First-principles data

With r2SCAN+rVV10 with HSE06 band edges, we obtain for Rh substituting for Bi in monoclinic BiSbTe₃ [P2/m] (alloy with an ordered atomic arrangement) (remark: this method missed its lab check) an only stable charge state q of 0.00 e.